Q: What does rev-vdW-DF2 give for tetragonal Ru1 Ti2 Zr1 [P4/mmm]?
A: The electronic density of states near the Fermi level (within about 0.2 eV) is 0.978 states/eV per atom and the average v_F is 3.352 10⁵ m/s.

Task: estimate the vdW-DF2 result for rhombohedral Ga3 Zn1 Zr2 [R-3m].
Answer: electronic density of states near the Fermi level (within about 0.2 eV) 0.577 states/eV per atom

Q: What does TM give for cubic Mo1 Pt1 Ti2 [Fm-3m]?
A: The electronic density of states near the Fermi level (within about 0.2 eV) is 0.397 states/eV per atom and the average v_F is 3.306 10⁵ m/s.

Q: What does SOGGA give for RaNiBr6 [R-3m] (on the lattice of RaPdBr6)?
A: The electronic density of states near the Fermi level (within about 0.2 eV) is 0.433 states/eV per atom.

Task: estimate the HSE result for hexagonal Au1 Ba1 P1 [P6_3/mmc].
Answer: electronic density of states near the Fermi level (within about 0.2 eV) 0.040 states/eV per atom

Task: estimate the HISS result for tetragonal As1 Cd1 Pd5 [P4/mmm] (on the lattice of Pd5InAs).
Answer: electronic density of states near the Fermi level (within about 0.2 eV) 0.237 states/eV per atom

Q: What does PBEsol+U+SOC give for orthorhombic Ag1 Ca1 Pd2 Pt2 [Imm2]?
A: The electronic density of states near the Fermi level (within about 0.2 eV) is 0.574 states/eV per atom.

Q: What does r²SCAN give for orthorhombic C1 Hf1 N2 Zr2 [Imm2]?
A: The electronic density of states near the Fermi level (within about 0.2 eV) is 0.269 states/eV per atom, the orientationally averaged unscreened plasma frequency is 6.841 eV and the direction-averaged ρλ is 9.785 10⁻¹⁶ Ω m².

Q: What does DFT-LDA give for NbAlCo4 [F-43m]?
A: The electronic density of states near the Fermi level (within about 0.2 eV) is 1.228 states/eV per atom.

Q: What does HSE12s give for cubic Co2 Li1 Sn1 [Fm-3m] (remark: doubtful: a missing or small moment may come from starting with too little spin, or none)?
A: The electronic density of states near the Fermi level (within about 0.2 eV) is 0.266 states/eV per atom, the shear modulus (VRH average) is 88.54 GPa, the Young's modulus (Voigt–Reuss–Hill average) is 219.5 GPa, the stiffness matrix element C11 is 221.2 GPa, the stiffness matrix element C12 is 100.0 GPa and the stiffness matrix element C44 is 114.2 GPa.

Task: estimate the LDA (VWN) result for hexagonal Ag2 Al3 La1 [P6/mmm].
Answer: electronic density of states near the Fermi level (within about 0.2 eV) 0.311 states/eV per atom

Task: estimate the DFT-LDA result for tetragonal Nb2 Ru1 Ta2 [I4/mmm].
Answer: electronic density of states near the Fermi level (within about 0.2 eV) 0.625 states/eV per atom

Task: estimate the r²SCAN result for monoclinic Cd1 Ni4 Sb1 [C2/m].
Answer: electronic density of states near the Fermi level (within about 0.2 eV) 0.704 states/eV per atom

Q: What does BEEF-vdW give for tetragonal B2 Co2 La1 [I4/mmm]?
A: The electronic density of states near the Fermi level (within about 0.2 eV) is 0.450 states/eV per atom, the orientationally averaged unscreened plasma frequency is 3.684 eV, the intraband plasma energy for polarisation parallel to the basal plane is 3.327 eV, the c-axis Drude plasma frequency is 4.311 eV, the direction-averaged ρλ is 14.88 10⁻¹⁶ Ω m² and the ρ_0λ within the basal plane is 17.93 10⁻¹⁶ Ω m².

Task: estimate the r²SCAN result for rhombohedral Au1 Ba1 Zn2 [R3m].
Answer: electronic density of states near the Fermi level (within about 0.2 eV) 0.506 states/eV per atom, average v_F 5.999 10⁵ m/s, orientationally averaged unscreened plasma frequency 5.038 eV, intraband plasma energy for polarisation parallel to the basal plane 5.854 eV, c-axis Drude plasma frequency 2.756 eV and direction-averaged ρλ 15.74 10⁻¹⁶ Ω m²

Task: estimate the r²SCAN result for rhombohedral Co1 O2 Pt1 [R-3m] (+3% shear strain between [1-100] and [11-20]).
Answer: electronic density of states near the Fermi level (within about 0.2 eV) 0.117 states/eV per atom, orientationally averaged unscreened plasma frequency 4.820 eV, direction-averaged ρλ 22.34 10⁻¹⁶ Ω m², ΔE vs. the undeformed cell 3.075 meV atom⁻¹ and shear stress 3.294 GPa

Task: estimate the GGA-PBEsol result for tetragonal Bi1 Ti2 [I4/mmm] (+1% biaxial strain in the (100) plane).
Answer: electronic density of states near the Fermi level (within about 0.2 eV) 1.245 states/eV per atom, ΔE vs. the undeformed cell 1.307 meV atom⁻¹ and mean biaxial stress (tension positive) 0.917 GPa

Q: What does HSE give for monoclinic Au3 Pt1 [C2/m] (+2.4% biaxial strain in the (001) plane) (remark: doubtful: the average over energy may be far from the value at the Fermi level itself, and can even change the other way)?
A: The electronic density of states near the Fermi level (within about 0.2 eV) is 0.269 states/eV per atom.

Q: What does rSCAN give for orthorhombic Cu3 Ni1 [Cmmm]?
A: The electronic density of states near the Fermi level (within about 0.2 eV) is 0.502 states/eV per atom and the average v_F is 4.945 10⁵ m/s.

Task: estimate the GGA-PBEsol result for PtGe2 [Pnnm].
Answer: electronic density of states near the Fermi level (within about 0.2 eV) 0.360 states/eV per atom

Task: estimate the DFT-LDA result for orthorhombic Al1 As1 Ga1 N1 [P222_1] (-1% biaxial strain in the (010) plane) (remark: doubtful: the average over energy may be far from the value at the Fermi level itself, and can even change the other way).
Answer: electronic density of states near the Fermi level (within about 0.2 eV) 0.172 states/eV per atom

Task: estimate the WC result for MgYAlSi2 [P3m1].
Answer: electronic density of states near the Fermi level (within about 0.2 eV) 0.187 states/eV per atom

Task: estimate the r2SCAN+D3(BJ) result for 1T-VSe2 (+4.5% shear strain between [1-100] and [11-20]).
Answer: electronic density of states near the Fermi level (within about 0.2 eV) 0.410 states/eV per atom, average v_F 2.431 10⁵ m/s, spin polarisation in the vicinity of the Fermi level 76.02 %, largest atomic spin magnetic moment 1.319 μ_B, ΔE vs. the undeformed cell 0.967 meV atom⁻¹ and shear stress 0.852 GPa

Q: What does HSE give for tetragonal Mo4 W5 [I4/mmm]?
A: The electronic density of states near the Fermi level (within about 0.2 eV) is 0.366 states/eV per atom.

Q: What does GGA-PBEsol give for rhombohedral Al4 Co1 Pt2 [R-3m] (+2.4% biaxial strain in the (0001) plane, other dimensions held)?
A: The electronic density of states near the Fermi level (within about 0.2 eV) is 0.205 states/eV per atom, the ΔE vs. the undeformed cell is 19.94 meV atom⁻¹ and the mean biaxial stress (tension positive) is 8.661 GPa.

Q: What does HSE give for tetragonal As4 Cd1 Pb2 Zn1 [I-4]?
A: The electronic density of states near the Fermi level (within about 0.2 eV) is 0.016 states/eV per atom.

Q: What does HSE give for tetragonal In1 Pt2 Sc1 [P4/mmm]?
A: The electronic density of states near the Fermi level (within about 0.2 eV) is 0.336 states/eV per atom, the average v_F is 7.267 10⁵ m/s, the shear modulus (VRH average) is 54.30 GPa, the Young's modulus (Voigt–Reuss–Hill average) is 145.8 GPa, the stiffness matrix element C11 is 198.6 GPa and the stiffness matrix element C12 is 150.6 GPa.

Q: What does BEEF-vdW give for Ir3Ru [P4/mmm]?
A: The electronic density of states near the Fermi level (within about 0.2 eV) is 0.991 states/eV per atom and the average v_F is 5.954 10⁵ m/s.

Q: What does AM05 give for L10 AuCu (+2% uniaxial strain along [100])?
A: The electronic density of states near the Fermi level (within about 0.2 eV) is 0.280 states/eV per atom, the average v_F is 9.805 10⁵ m/s and the uniaxial stress (tension positive) is 1.201 GPa.

Task: estimate the GGA-PBEsol result for hexagonal N1 Sc1 Ti1 [P-6m2].
Answer: electronic density of states near the Fermi level (within about 0.2 eV) 0.487 states/eV per atom, shear modulus (VRH average) 84.35 GPa, Young's modulus (Voigt–Reuss–Hill average) 208.8 GPa, stiffness matrix element C11 311.4 GPa, stiffness matrix element C12 80.77 GPa and stiffness matrix element C13 42.83 GPa

Task: estimate the vdW-DF result for tetragonal Cu1 La3 N3 [P4/mmm].
Answer: electronic density of states near the Fermi level (within about 0.2 eV) 0.265 states/eV per atom

Q: What does r²SCAN give for BaPt2In2 [I4/mmm]?
A: The electronic density of states near the Fermi level (within about 0.2 eV) is 0.561 states/eV per atom, the orientationally averaged unscreened plasma frequency is 5.340 eV, the intraband plasma energy for polarisation parallel to the basal plane is 5.688 eV, the c-axis Drude plasma frequency is 4.568 eV, the direction-averaged ρλ is 12.53 10⁻¹⁶ Ω m² and the ρ_0λ within the basal plane is 10.66 10⁻¹⁶ Ω m².